According to TM, Ga₄AlAsSb₄ in Cm, #8 (remark: doubtful: it includes the strain energy of another functional's geometry) has a formation energy per atom of -0.1 eV atom⁻¹. According to MS1, the (101) surface plane of PtAl₄Ge in P4/mmm, #123 (10.3 Å film) (remark: doubtful: it includes the strain energy of another functional's geometry) has a surface energy per unit area of 1.0 J m⁻². At the MACE-MPA-0 (machine-learned potential) level, La3InGe in Fmmm shows a bulk modulus B0 of 48 GPa. At the DFT-PBEsol level, ThPtAl in P6̄2m, #189 shows an electronic DOS in a window of about ±0.2 eV centered on the Fermi energy of 0.463 states/eV per atom. According to DFT-PBEsol, the (110) surface plane of Fe₂CuAl₃ in P4/mmm, #123 (6.1 Å film) has a net spin moment of 0.5 μB/atom. According to hybrid DFT (HSE06), the (112̄0) surface plane of Au₃Sb₂ in R3̄m, #166 (5.9 Å film) has an electronic DOS in a window of about ±0.2 eV centered on the Fermi energy of 0.402 states/eV per atom. Measurements on Ga0.25Al0.75As (alloy, F-43m) find a band gap of 2.0 eV (300 K, indirect, Schottky barrier photoresponse). At the DSH level, ordered Ga₀.₂₅Al₀.₇₅As in Cm, #8 shows a calculated largest energy gap near the Fermi level of 2.172 eV and a calculated highest occupied to lowest unoccupied eigenvalue gap of 2.172 eV. According to HSE03, the (100) surface plane of Ti₂RuNiGe₂ in Pmn2₁, #31 (5.7 Å film) has a calculated electronic band gap of 0.0 eV.